DFT results

* IrAl2(10-10) slab in No. 189, 12.3 Å film: HSE06 calculated band-gap energy 0.00 eV
* RhCo5Ni in No. 160: PET-OMat-S (machine-learned potential) (remark: without LO-TO splitting) highest phonon wavenumber at q = 0 (without LO–TO splitting) 271 cm^-1
* NaFeH3 in P63/mmc, (11-20) surface, 10.0 Å film: PET-OMat-S (machine-learned potential) E_surf 0.33 J m-2
* Mg6ZnIn2(10-10) slab in No. 189, 21.0 Å film: r2SCAN E_surf 0.67 J m-2
* WFe3Si2 in P4/mmm: SevenNet-l3i5 (machine-learned potential) atomic volume 11.8 Å³/atom
* YCuO3(010) slab in No. 57, 6.1 Å film: SCAN+rVV10 (remark: doubtful: it includes the strain energy of another functional's geometry) E_surf 1.35 J m-2
* BaPt4Al4, (101) film, about 8 Å thick (on the ordered crystal's own axes): HSE06 (remark: doubtful) D(E) averaged from about 0.2 eV below to about 0.2 eV above E_F 0.322 states/eV per atom
* Ga3NPAs(100) slab in No. 44, 3.7 Å film: HSE06 electron affinity (EA) 3.81 eV
* InAl5Sb6 in No. 6, neutral missing Sb atom (site 6 of 6), 48-atom cell, from the pure elements: HSE06 (remark: doubtful: it includes the strain energy of another functional's geometry) E_form 4.30 eV
* Ca2ZnNSb in No. 123: r2SCAN atomic volume 20.2 Å³/atom
* Ga2AlBAs4 in No. 8: HSE06 calculated widest band gap in the vicinity of the Fermi level 1.216 eV, calculated HOMO-LUMO gap 1.216 eV
* HfTi2Zn3 in P4/mmm, (101) surface, 12.0 Å film: r2SCAN average distance from each atom to its closest neighbor 2.701 Å, film thickness measured between the outermost atomic centers 11.15 Å, minimum distance between any two atoms 2.622 Å